According to PBEsol ΔSCF on r2SCAN+rVV10 geometries, a surface Ga atom (bonded to 3 O, and to C of the adsorbate; 0.1 Å above the adsorbate-free surface's top heavy atom; one of 2 alike) beside reacted AlMe3 (split into C2H6Al (on Ga and O) and CH3 (on Ga)) on clean β-Ga<sub>2</sub>O<sub>3</sub>(010) surface (coverage 0.73 per nm²) (remark: its lab check passed, but had no case like this; the surface is metastable, as it has a lower form; its calibration, in a metal, may not carry over; other products may be lower) has a Ga 2p3/2 core ionization energy (relative to the vacuum level of the surface with no adsorbate, calibrated using one experimental peak) of 1122.73 eV.